crystal; space group; case; method; remark; result
Os; P63/mmc; isolated [2-1-10] wire in vacuum, 0.44 nm in diameter,, 3 atoms per repeat; PBEsol on rescaled r²SCAN geometries; -; Fermi-level DOS per atom 0.695 states/(eV atom)
TaAs; I41md; free-standing 0.67 nm thick (112) film, 6 atomic layers, unlike faces with the top one Ta-terminated; PBEsol on rescaled r²SCAN geometries; functionals differ widely on its moments; Fermi-level DOS per atom 0.738 states/(eV atom)
Cu; Fm-3m; isolated [111] wire in vacuum, 0.99 nm in diameter,, 42 atoms per repeat; PBEsol on rescaled r²SCAN geometries; -; Fermi-level DOS per atom 0.256 states/(eV atom)
LiAl3; Pm-3m; disorder due to antisite defects, long-range order parameter 0.00, where 1 is ordered and 0 random; LDA on PBEsol geometries; -; "Fermi-level DOS per atom 0.36 states/(eV atom); excess energy per atom over the defect-free crystal 0.043 eV/atom"